Calculated properties

hexagonal InCsO2 (P63/mmc), neutral In self-interstitial, 32-atom cell, chemical potentials of the pure elements | MACE-MPA-0 (machine-learned potential) (remark: doubtful) | E_f: 4.8 eV
rhombohedral GaScMgO4 (R3m), neutral Sc monovacancy, 28-atom cell, chemical potentials of the pure elements | r2SCAN | E_f: 14.3 eV
PtGe2 (Pnnm), neutral Pt-on-Ge antisite, 24-atom cell, Ge-rich | PET-OMat-S (machine-learned potential) | E_f: 1.6 eV
BaSi6N8O (Imm2), neutral Si interstitial, 32-atom cell, from the pure elements | PET-OMat-S (machine-learned potential) | E_f: 4.2 eV
defect chalcopyrite zinc indium selenide, neutral Zn-on-In antisite (site 1 of 2), 35-atom cell, chemical potentials of the pure elements | PBE (remark: doubtful: it includes the strain energy of another functional's geometry) | E_f: 0.7 eV
Ga2AlAs3 (P21), neutral Ga vacancy (site 1 of 2), 24-atom cell, from the pure elements | r2SCAN (remark: doubtful) | E_f: 3.7 eV
TaNb3C4 (Pm-3m), neutral Nb vacancy, 32-atom cell, from the pure elements | r2SCAN (remark: doubtful: it includes the strain energy of another functional's geometry) | E_f: 4.2 eV
rhombohedral MgGeO3 (magnesium metagermanate) (R32), neutral Ge monovacancy, 40-atom cell, chemical potentials of the pure elements | PBEsol | E_f: 10.8 eV
rhombohedral Al5P4As (R3m), neutral Al monovacancy (site 3 of 5), 70-atom cell, chemical potentials of the pure elements | PBE+D3(BJ) (remark: doubtful: it includes the strain energy of another functional's geometry) | E_f: 5.3 eV
rhombohedral ZnMgO2 (R-3m), neutral O monovacancy, 52-atom cell, chemical potentials of the pure elements | LDA (remark: doubtful: it includes the strain energy of another functional's geometry) | E_f: 5.6 eV
CdZnSe2 (R3m), neutral Cd-on-Zn antisite, under +2% of biaxial strain in the (0001) plane ({111} on the underlying cubic axes), 28-atom cell, from the pure elements | r2SCAN (remark: doubtful: it includes the strain energy of another functional's geometry) | E_f: 0.0 eV
orthorhombic InSc6N7 (Immm), neutral Sc monovacancy (site 1 of 3), 28-atom cell, chemical potentials of the pure elements | PBE | E_f: 9.3 eV
Li2CuS2 (Pmm2), neutral S interstitial, 30-atom cell, from the pure elements | PBE | E_f: 0.6 eV
Li2TaNbO6 (R3), neutral Nb vacancy, 40-atom cell, from the pure elements | PBEsol | E_f: 17.9 eV
TaPt3S2Se6 (Pm), neutral Pt vacancy (next to 2 S, 4 Se and 2 Ta), 36-atom cell, from the pure elements | PBE+D3(BJ) (remark: doubtful) | E_f: 1.9 eV
tetragonal CrNb2B2 (P4/mbm), neutral Cr monovacancy, 30-atom cell, chemical potentials of the pure elements | PBE | E_f: 2.2 eV